Calculated properties

According to r²SCAN+rVV10, a tetragonal-phase (P4mm) BaTiO3 (001) capacitor with a SrO-ended SrRuO3(001) lower electrode and an Ag(001) upper electrode, shorted (17 cation planes thick, ending in TiO2, cubic perovskite SrRuO3 and fcc Ag strained to fit the film, abrupt single-domain model, polarized away from the top interface, reached by spontaneous reversal from the opposite polarity, planes counted from the interface that the polarization points away from) (remark: not checked against measurements) has a mean Bader charge per cation in cation plane 7 of 2.29 e, a mean Bader charge per cation in cation plane 8 of 1.56 e, a mean Bader charge per cation in cation plane 9 of 2.29 e, a mean Bader charge per cation in cation plane 10 of 1.56 e, a mean Bader charge per cation in cation plane 11 of 2.28 e and a mean Bader charge per cation in cation plane 12 of 1.56 e. According to DD-PBE0 on HSE06 geometries, a Mn-on-Zr substitution in monoclinic ZrO2 (P21/c) (charge -2, spin 5/2, about C1 symmetry, nucleus: O with 2 Zr at 1.98 to 2.01 Å and 1 Mn at 2.24 Å, 2.24 Å from the atom with the most spin) has an isotropic ¹⁷O HFCC of -6.74 MHz, a ¹⁷O dipolar hyperfine coupling T (A∥ = a_iso + 2T) of -1.32 MHz, a C_Q(¹⁷O) of 0.58 MHz and a net unpaired spin inside the atomic Voronoi polyhedron of 0.043 electrons. According to HSE, a B-on-Si substitution paired with a B-on-Si substitution in HfSiO4 (I41/amd) (charge -1, spin 1/2, about C1 symmetry, nucleus: O with 1 B at 1.63 Å and 2 Hf at 2.31 to 2.32 Å, with the most spin) (remark: this charge is never the stable one) has an isotropic ¹⁷O HFCC of -54.4 MHz, a ¹⁷O dipolar hyperfine coupling T (A∥ = a_iso + 2T) of -127 MHz, a C_Q(¹⁷O) of -13.2 MHz, an asymmetry parameter η of 0.45, a net unpaired spin inside the atomic Voronoi polyhedron of 0.850 electrons and a l = 0 projected spin population in the atom's PAW sphere of 0.013 electrons. At the harmonic transition-state theory on RPBE//rev-vdW-DF2 level, Si2H6* → SiH3SiH2* + H* on the Si-terminated NbSi2(10-12) surface with 3.9 N(CH3)2/nm² preadsorbed (1.53 nm² cell) (remark: the surface itself rearranges; the layer rearranges into a higher form than its reference, and a lower one may exist; an adsorbed state may be short-lived) shows a log10 of the site-normalized backward rate constant in s⁻¹ at unit coverages, 300 °C of 6.4.